In3Ga2P2Sb3 (space group R3m), (11-20) surface, 8.6 Å film by PET-OMAD-S+D3(BJ) (machine-learned potential) → surface energy σ 0.65 J/m²
Ir₃Ni(112̄0) slab (space group P6̄m2), 8.1 Å slab by DFT (r2SCAN) → surface energy σ 2.85 J/m²
Cs₂PoCl₂Br₄(101) slab (space group I4/mmm), 12.5 Å slab by HISS+SOC (remark: doubtful: it includes the strain energy of another functional's geometry) → surface energy σ 0.05 J/m²
ScAu5 (space group C2/m), (010) surface, 8.1 Å film by BLYP (remark: doubtful: it includes the strain energy of another functional's geometry) → surface energy σ 0.50 J/m²
BaPd₂Sb₂(100) slab (space group P4/nmm), 7.1 Å slab by HSE12s (remark: doubtful: it includes the strain energy of another functional's geometry) → surface energy σ 0.72 J/m²
MnAuO₃(100) slab (space group P2₁/m), 17.8 Å slab by PET-OMat-S (machine-learned potential) (remark: not the ground state) → surface energy σ 0.99 J/m²
VTaO₄(001) slab (space group P2₁/c), 7.5 Å slab by r2SCAN+D3(BJ) (remark: doubtful: it includes the strain energy of another functional's geometry) → surface energy σ 1.80 J/m²
TiRu₂Ni₃Al₄(110) slab (space group P4mm), 4.2 Å slab by SevenNet-l3i5 (machine-learned potential) → surface energy σ 1.74 J/m²
Ti₅In₄Al(101) slab (space group P4/mmm), 8.7 Å slab by hybrid DFT (HSE06) (remark: doubtful: it includes the strain energy of another functional's geometry) → surface energy σ 1.73 J/m²
Mg₂HgZn₂Te₅(100) slab (space group Imm2), 6.7 Å slab by DFT (r2SCAN) → surface energy σ 0.32 J/m²
KTaO₃(112̄0) slab (space group R3̄), 10.9 Å slab by DFT (PBEsol) → surface energy σ 0.56 J/m²
RbSnCl₂I(110) slab (space group P1̄), 9.2 Å slab by DFT (r2SCAN) → surface energy σ 0.09 J/m²